compound	case	theory	remark	r‡(H–I) for the reacting atoms [Å]	r‡(Ti–O) for the reacting atoms [Å]	r‡(O–H) for the reacting atoms [Å]	r‡(Ti–I) for the reacting atoms [Å]
amorphous SiO2 surface with an OH density of 4.1 nm⁻²	reaction O-H* + TiI4 → O-TiI3* + HI at a full inhibitor layer of (dimethylamino)trimethylsilane (bound by SiMe3(NMe2) + H* → SiC3H9* + C2H7N; 2.8 per nm²), 1.45 nm² cell	r2SCAN+rVV10	one patch of a glass that a learned potential made; the slab has a lower form	1.93	1.99	1.12	3.75